Simulation summary

The (110) surface of Co2Pt2NiAl intermetallic (P4mm) (7.6 Å thick) was studied in LDA (remark: doubtful), where its spin polarization P close to the Fermi level equals -49.35 %.